compound; space group; case; functional; total energy per atom referenced to zero strain [meV atom⁻¹]; average in-plane stress (σxx + σyy)/2 (tensile > 0) [GPa]
rhombohedral Se₄O₉; #148; biaxially strained by -1% in the (0001) plane; vdW-DF3-opt1; 1.566; -1.854